First-principles data

Compound; Space group; System; Functional; Remark; Result
Mg2Sn; Fm-3m; on the lattice of Mg2Ge; DFT-PBEsol; doubtful; density of states within about 0.2 eV of the Fermi level 0.065 states/eV per atom
Zr-W compound ZrW2; Fd-3m; -2.4% (001) biaxial strain; PW91; -; "density of states within about 0.2 eV of the Fermi level 0.474 states/eV per atom; energy relative to the unstrained cell 22.13 meV/atom; mean in-plane stress, positive in tension -8.036 GPa"